Computed values

Ca2 Hf1 O4 in Pbam, #55, vacant Ca site, at the chemical potential limit most favorable to the defect by r2SCAN with HSE06 band edges → formation energy with the Fermi level at midgap 0.63 eV
(511)-oriented Ca3 O7 Zr2 surface in Cmcm, #63, outermost layer 5 O, subsurface 2 O, from the bulk band edges by r2SCAN → electron affinity 2.04 eV